DFT results

* atomic I adsorbed on Ni(111): detailed balance with unit sticking on optB88-vdW//rev-vdW-DF2 (remark: the same calculation in rev-vdW-DF2 missed its lab check on binding energies) log10(k$_{des}$/s⁻¹) at 200 °C -18.9, log10(k$_{des}$/s⁻¹) at 300 °C -13.2, log10(k$_{des}$/s⁻¹) at 400 °C -9.1
* CH$_{3}$F(ads) on Al$_{3}$Ti(110) with Al termination: detailed balance with unit sticking on r2SCAN+rVV10//rev-vdW-DF2 (remark: the same calculation in rev-vdW-DF2 missed its lab check on binding energies) log10(k$_{des}$/s⁻¹) at 200 °C 11.9, log10(k$_{des}$/s⁻¹) at 300 °C 12.2, log10(k$_{des}$/s⁻¹) at 400 °C 12.4
* HCN(ads) on NbSi$_{2}$(10$\bar{1}$2) with Si termination: detailed balance with unit sticking on r2SCAN+rVV10//rev-vdW-DF2 (remark: the same calculation in rev-vdW-DF2 missed its lab check on binding energies) log10(k$_{des}$/s⁻¹) at 200 °C -6.4, log10(k$_{des}$/s⁻¹) at 300 °C -2.3, log10(k$_{des}$/s⁻¹) at 400 °C 0.6
* MoCp(CO)2(NO) adsorbed on Mo(110): detailed balance with unit sticking on optB88-vdW//rev-vdW-DF2 (remark: the same calculation in rev-vdW-DF2 missed its lab check on binding energies; some starts fell apart, so it may be short-lived) log10(k$_{des}$/s⁻¹) at 200 °C -42.8, log10(k$_{des}$/s⁻¹) at 300 °C -31.7, log10(k$_{des}$/s⁻¹) at 400 °C -23.9